Calculated properties

Co substituting for Ti at the (113) twin boundary in C54 TiSi2, solute coverage 1.4 nm⁻², axes a < b < c
functional: DFT-r2SCAN
remark: not checked against measurements
segregation energy from the same sort of site in bulk TiSi2 (negative if bound) at the most stable site: -1.83 eV